Calculated properties

diamond cubic Si (space group Fd-3m), Ge on Si's site next to interstitial Fe, charge +1, spin 3/2, about Cs symmetry, nucleus: Fe with 9 Si at 2.41 to 2.79 Å and 1 Ge at 2.83 Å, part of the defect and with the most spin
functional: PBEsol on HSE06 geometries
integrated spin magnetization in the atom's Voronoi volume: 2.084 electrons